First-principles data

With HSE06 + SOC, we obtain for electrons in β-MgMoO4 [C2/m] a thermoelectric power at 900 K and a carrier density of 1e+18 cm⁻³ of -805 uV/K, a thermoelectric power at 900 K and a carrier density of 1e+19 cm⁻³ of -607 uV/K, a thermoelectric power at 900 K and a carrier density of 1e+20 cm⁻³ of -409 uV/K and a thermoelectric power at 900 K and a carrier density of 1e+21 cm⁻³ of -215 uV/K.

With HSE06 + SOC, we obtain for hole transport in As2TeSe2 [No. 166] a thermoelectric power at 900 K and a carrier density of 1e+18 cm⁻³ of -124 uV/K, a thermoelectric power at 900 K and a carrier density of 1e+19 cm⁻³ of 235 uV/K, a thermoelectric power at 900 K and a carrier density of 1e+20 cm⁻³ of 300 uV/K and a thermoelectric power at 900 K and a carrier density of 1e+21 cm⁻³ of 139 uV/K.

With r²SCAN + SOC, we obtain for hole transport in ZnTaO3 [No. 2] a thermoelectric power at 900 K and a carrier density of 1e+18 cm⁻³ of 712 uV/K, a thermoelectric power at 900 K and a carrier density of 1e+19 cm⁻³ of 514 uV/K, a thermoelectric power at 900 K and a carrier density of 1e+20 cm⁻³ of 317 uV/K and a thermoelectric power at 900 K and a carrier density of 1e+21 cm⁻³ of 138 uV/K.

Calculations on hole transport in RhSbP [No. 14] with HSE06 + SOC yield a thermoelectric power at 900 K and a carrier density of 1e+18 cm⁻³ of 283 uV/K, a thermoelectric power at 900 K and a carrier density of 1e+19 cm⁻³ of 452 uV/K, a thermoelectric power at 900 K and a carrier density of 1e+20 cm⁻³ of 290 uV/K and a thermoelectric power at 900 K and a carrier density of 1e+21 cm⁻³ of 125 uV/K.

With r²SCAN + SOC, we obtain for holes in C6H6CuN5 [Pmmn] a thermoelectric power at 900 K and a carrier density of 1e+18 cm⁻³ of 799 uV/K, a thermoelectric power at 900 K and a carrier density of 1e+19 cm⁻³ of 601 uV/K, a thermoelectric power at 900 K and a carrier density of 1e+20 cm⁻³ of 402 uV/K and a thermoelectric power at 900 K and a carrier density of 1e+21 cm⁻³ of 201 uV/K.

With HSE06 + SOC, we obtain for hole transport in orthorhombic arsenic pentoxide (remark: The holes are so heavy that they may hop rather than move in bands, which the calculation assumes) a thermoelectric power at 900 K and a carrier density of 1e+18 cm⁻³ of 820 uV/K, a thermoelectric power at 900 K and a carrier density of 1e+19 cm⁻³ of 622 uV/K, a thermoelectric power at 900 K and a carrier density of 1e+20 cm⁻³ of 423 uV/K and a thermoelectric power at 900 K and a carrier density of 1e+21 cm⁻³ of 221 uV/K.

With HSE06 + SOC, we obtain for electron carriers in BeCN2 [No. 119] a thermoelectric power at 900 K and a carrier density of 1e+18 cm⁻³ of -714 uV/K, a thermoelectric power at 900 K and a carrier density of 1e+19 cm⁻³ of -516 uV/K, a thermoelectric power at 900 K and a carrier density of 1e+20 cm⁻³ of -321 uV/K and a thermoelectric power at 900 K and a carrier density of 1e+21 cm⁻³ of -158 uV/K.

Calculations on electron carriers in Bi2Cu2O2SeS [No. 99] with r²SCAN + SOC (remark: The undoped crystal's own electrons and holes change the coefficient by 10 μV/K or more up to 10¹⁹ per cm³ at 600 K and up to 10¹⁹ at 900 K, and the second set's often at heavier doping and lower temperature too. Those values hang on the gap, and on giving electrons and holes the same relaxation time. r2SCAN usually makes a gap too narrow. HSE06 gives these bands a gap of 0.82 eV) yield a thermoelectric power at 900 K and a carrier density of 1e+18 cm⁻³ of -146 uV/K, a thermoelectric power at 900 K and a carrier density of 1e+19 cm⁻³ of -173 uV/K, a thermoelectric power at 900 K and a carrier density of 1e+20 cm⁻³ of -187 uV/K and a thermoelectric power at 900 K and a carrier density of 1e+21 cm⁻³ of -104 uV/K.

Calculations on electron carriers in SrCaMo2O8 [No. 119] with r²SCAN + SOC yield a thermoelectric power at 900 K and a carrier density of 1e+18 cm⁻³ of -666 uV/K, a thermoelectric power at 900 K and a carrier density of 1e+19 cm⁻³ of -468 uV/K, a thermoelectric power at 900 K and a carrier density of 1e+20 cm⁻³ of -274 uV/K and a thermoelectric power at 900 K and a carrier density of 1e+21 cm⁻³ of -103 uV/K.

With HSE06 + SOC, we obtain for electron carriers in MgZnSe2 [No. 31] a thermoelectric power at 900 K and a carrier density of 1e+18 cm⁻³ of -416 uV/K, a thermoelectric power at 900 K and a carrier density of 1e+19 cm⁻³ of -225 uV/K and a thermoelectric power at 900 K and a carrier density of 1e+20 cm⁻³ of -79 uV/K.

Calculations on hole transport in Ba3HfSn2O9 [No. 164] with r²SCAN + SOC yield a thermoelectric power at 900 K and a carrier density of 1e+18 cm⁻³ of 836 uV/K, a thermoelectric power at 900 K and a carrier density of 1e+19 cm⁻³ of 638 uV/K, a thermoelectric power at 900 K and a carrier density of 1e+20 cm⁻³ of 440 uV/K and a thermoelectric power at 900 K and a carrier density of 1e+21 cm⁻³ of 242 uV/K.

Calculations on hole transport in Ca2Hf3O8 [No. 12] with HSE06 + SOC yield a thermoelectric power at 900 K and a carrier density of 1e+18 cm⁻³ of 832 uV/K, a thermoelectric power at 900 K and a carrier density of 1e+19 cm⁻³ of 634 uV/K, a thermoelectric power at 900 K and a carrier density of 1e+20 cm⁻³ of 435 uV/K and a thermoelectric power at 900 K and a carrier density of 1e+21 cm⁻³ of 237 uV/K.

With r²SCAN + SOC, we obtain for hole transport in MgNb4O10 [No. 1] (remark: The undoped crystal's own electrons and holes change the coefficient by 10 μV/K or more up to 10¹⁹ per cm³ at 600 K and up to 10²⁰ at 900 K, and the second set's often at heavier doping and lower temperature too. Those values, of which some even have their sign reversed, hang on the gap, and on giving electrons and holes the same relaxation time. r2SCAN usually makes a gap too narrow. HSE06 gives these bands a gap of 1.26 eV) a thermoelectric power at 900 K and a carrier density of 1e+18 cm⁻³ of -179 uV/K, a thermoelectric power at 900 K and a carrier density of 1e+19 cm⁻³ of -125 uV/K, a thermoelectric power at 900 K and a carrier density of 1e+20 cm⁻³ of 246 uV/K and a thermoelectric power at 900 K and a carrier density of 1e+21 cm⁻³ of 183 uV/K.

Calculations on hole transport in LiMg2Tl [No. 225] with HSE06 + SOC yield a thermoelectric power at 900 K and a carrier density of 1e+18 cm⁻³ of -16 uV/K, a thermoelectric power at 900 K and a carrier density of 1e+19 cm⁻³ of -16 uV/K, a thermoelectric power at 900 K and a carrier density of 1e+20 cm⁻³ of -15 uV/K and a thermoelectric power at 900 K and a carrier density of 1e+21 cm⁻³ of -3 uV/K.

Calculations on hole transport in Ba5TeS4 [No. 12] with HSE06 + SOC yield a thermoelectric power at 900 K and a carrier density of 1e+18 cm⁻³ of 666 uV/K, a thermoelectric power at 900 K and a carrier density of 1e+19 cm⁻³ of 468 uV/K, a thermoelectric power at 900 K and a carrier density of 1e+20 cm⁻³ of 271 uV/K and a thermoelectric power at 900 K and a carrier density of 1e+21 cm⁻³ of 88 uV/K.

Calculations on hole transport in Ca2Ti2SnO8 [No. 12] with r²SCAN + SOC yield a thermoelectric power at 900 K and a carrier density of 1e+18 cm⁻³ of 876 uV/K, a thermoelectric power at 900 K and a carrier density of 1e+19 cm⁻³ of 678 uV/K, a thermoelectric power at 900 K and a carrier density of 1e+20 cm⁻³ of 480 uV/K and a thermoelectric power at 900 K and a carrier density of 1e+21 cm⁻³ of 282 uV/K.

Calculations on hole transport in Y3PO3 [No. 12] with r²SCAN + SOC yield a thermoelectric power at 900 K and a carrier density of 1e+18 cm⁻³ of 690 uV/K, a thermoelectric power at 900 K and a carrier density of 1e+19 cm⁻³ of 492 uV/K, a thermoelectric power at 900 K and a carrier density of 1e+20 cm⁻³ of 295 uV/K and a thermoelectric power at 900 K and a carrier density of 1e+21 cm⁻³ of 103 uV/K.

Calculations on electrons in Cs2Te3 [Cmc21] with r²SCAN + SOC (remark: The undoped crystal's own electrons and holes change the coefficient by 10 μV/K or more up to 10¹⁹ per cm³ at 900 K, and the second set's often at heavier doping and lower temperature too. Those values hang on the gap, and on giving electrons and holes the same relaxation time. r2SCAN usually makes a gap too narrow. HSE06 gives these bands a gap of 1.08 eV) yield a thermoelectric power at 900 K and a carrier density of 1e+18 cm⁻³ of -374 uV/K, a thermoelectric power at 900 K and a carrier density of 1e+19 cm⁻³ of -379 uV/K, a thermoelectric power at 900 K and a carrier density of 1e+20 cm⁻³ of -210 uV/K and a thermoelectric power at 900 K and a carrier density of 1e+21 cm⁻³ of -70 uV/K.

With HSE06 + SOC, we obtain for holes in BaSi6N8 [Imm2] a thermoelectric power at 900 K and a carrier density of 1e+18 cm⁻³ of 786 uV/K, a thermoelectric power at 900 K and a carrier density of 1e+19 cm⁻³ of 588 uV/K, a thermoelectric power at 900 K and a carrier density of 1e+20 cm⁻³ of 389 uV/K and a thermoelectric power at 900 K and a carrier density of 1e+21 cm⁻³ of 192 uV/K.

With HSE06 + SOC, we obtain for electron carriers in Ba6Te2Se3S [No. 12] a thermoelectric power at 900 K and a carrier density of 1e+18 cm⁻³ of -634 uV/K, a thermoelectric power at 900 K and a carrier density of 1e+19 cm⁻³ of -436 uV/K, a thermoelectric power at 900 K and a carrier density of 1e+20 cm⁻³ of -242 uV/K and a thermoelectric power at 900 K and a carrier density of 1e+21 cm⁻³ of -83 uV/K.

Calculations on holes in SrAs2O6 [P63/mcm] with r²SCAN + SOC (remark: The holes are so heavy that they may hop rather than move in bands, which the calculation assumes) yield a thermoelectric power at 900 K and a carrier density of 1e+18 cm⁻³ of 910 uV/K, a thermoelectric power at 900 K and a carrier density of 1e+19 cm⁻³ of 712 uV/K, a thermoelectric power at 900 K and a carrier density of 1e+20 cm⁻³ of 513 uV/K and a thermoelectric power at 900 K and a carrier density of 1e+21 cm⁻³ of 315 uV/K.

Calculations on hole transport in Ga3AlP4 [No. 121] with r²SCAN + SOC yield a thermoelectric power at 900 K and a carrier density of 1e+18 cm⁻³ of 694 uV/K, a thermoelectric power at 900 K and a carrier density of 1e+19 cm⁻³ of 496 uV/K, a thermoelectric power at 900 K and a carrier density of 1e+20 cm⁻³ of 301 uV/K and a thermoelectric power at 900 K and a carrier density of 1e+21 cm⁻³ of 125 uV/K.

Calculations on electron carriers in Sn3S4 [No. 166] with HSE06 + SOC yield a thermoelectric power at 900 K and a carrier density of 1e+18 cm⁻³ of 7 uV/K, a thermoelectric power at 900 K and a carrier density of 1e+19 cm⁻³ of 7 uV/K, a thermoelectric power at 900 K and a carrier density of 1e+20 cm⁻³ of 6 uV/K and a thermoelectric power at 900 K and a carrier density of 1e+21 cm⁻³ of -5 uV/K.

With HSE06 + SOC, we obtain for hole transport in palladium tetrafluoride [No. 43] (remark: The holes are so heavy that they may hop rather than move in bands, which the calculation assumes) a thermoelectric power at 900 K and a carrier density of 1e+18 cm⁻³ of 879 uV/K, a thermoelectric power at 900 K and a carrier density of 1e+19 cm⁻³ of 681 uV/K, a thermoelectric power at 900 K and a carrier density of 1e+20 cm⁻³ of 482 uV/K and a thermoelectric power at 900 K and a carrier density of 1e+21 cm⁻³ of 284 uV/K.

With HSE06 + SOC, we obtain for hole transport in B3 beryllium selenide a thermoelectric power at 900 K and a carrier density of 1e+18 cm⁻³ of 652 uV/K, a thermoelectric power at 900 K and a carrier density of 1e+19 cm⁻³ of 454 uV/K, a thermoelectric power at 900 K and a carrier density of 1e+20 cm⁻³ of 264 uV/K and a thermoelectric power at 900 K and a carrier density of 1e+21 cm⁻³ of 115 uV/K.

Calculations on electron carriers in C6H4CdN4S2 [No. 11] with HSE06 + SOC yield a thermoelectric power at 900 K and a carrier density of 1e+18 cm⁻³ of -770 uV/K, a thermoelectric power at 900 K and a carrier density of 1e+19 cm⁻³ of -572 uV/K, a thermoelectric power at 900 K and a carrier density of 1e+20 cm⁻³ of -373 uV/K and a thermoelectric power at 900 K and a carrier density of 1e+21 cm⁻³ of -169 uV/K.

Calculations on electron carriers in Ge2P2S6 [No. 7] with HSE06 + SOC yield a thermoelectric power at 900 K and a carrier density of 1e+18 cm⁻³ of -664 uV/K, a thermoelectric power at 900 K and a carrier density of 1e+19 cm⁻³ of -466 uV/K, a thermoelectric power at 900 K and a carrier density of 1e+20 cm⁻³ of -270 uV/K and a thermoelectric power at 900 K and a carrier density of 1e+21 cm⁻³ of -98 uV/K.

With HSE06 + SOC, we obtain for electron carriers in AgTeO3 [No. 11] a thermoelectric power at 900 K and a carrier density of 1e+18 cm⁻³ of -672 uV/K, a thermoelectric power at 900 K and a carrier density of 1e+19 cm⁻³ of -474 uV/K, a thermoelectric power at 900 K and a carrier density of 1e+20 cm⁻³ of -277 uV/K and a thermoelectric power at 900 K and a carrier density of 1e+21 cm⁻³ of -97 uV/K.

With r²SCAN + SOC, we obtain for electron carriers in 2H-molybdenum disulfide (remark: The undoped crystal's own electrons and holes change the coefficient by 10 μV/K or more up to 10¹⁸ per cm³ at 900 K, and the second set's often at heavier doping and lower temperature too. Those values hang on the gap, and on giving electrons and holes the same relaxation time. r2SCAN usually makes a gap too narrow. HSE06 gives these bands a gap of 1.46 eV) a thermoelectric power at 900 K and a carrier density of 1e+18 cm⁻³ of -607 uV/K, a thermoelectric power at 900 K and a carrier density of 1e+19 cm⁻³ of -577 uV/K, a thermoelectric power at 900 K and a carrier density of 1e+20 cm⁻³ of -381 uV/K and a thermoelectric power at 900 K and a carrier density of 1e+21 cm⁻³ of -188 uV/K.

Calculations on hole transport in Cu2ZrTe3 [No. 12] with HSE06 + SOC yield a thermoelectric power at 900 K and a carrier density of 1e+18 cm⁻³ of 21 uV/K, a thermoelectric power at 900 K and a carrier density of 1e+19 cm⁻³ of 65 uV/K, a thermoelectric power at 900 K and a carrier density of 1e+20 cm⁻³ of 143 uV/K and a thermoelectric power at 900 K and a carrier density of 1e+21 cm⁻³ of 67 uV/K.

With r²SCAN + SOC, we obtain for electron carriers in strontium gallium tantalate [No. 87] a thermoelectric power at 900 K and a carrier density of 1e+18 cm⁻³ of -791 uV/K, a thermoelectric power at 900 K and a carrier density of 1e+19 cm⁻³ of -593 uV/K, a thermoelectric power at 900 K and a carrier density of 1e+20 cm⁻³ of -396 uV/K and a thermoelectric power at 900 K and a carrier density of 1e+21 cm⁻³ of -211 uV/K.

Calculations on hole transport in ceria (CeO2) with r²SCAN + SOC yield a thermoelectric power at 900 K and a carrier density of 1e+18 cm⁻³ of 900 uV/K, a thermoelectric power at 900 K and a carrier density of 1e+19 cm⁻³ of 702 uV/K, a thermoelectric power at 900 K and a carrier density of 1e+20 cm⁻³ of 504 uV/K and a thermoelectric power at 900 K and a carrier density of 1e+21 cm⁻³ of 307 uV/K.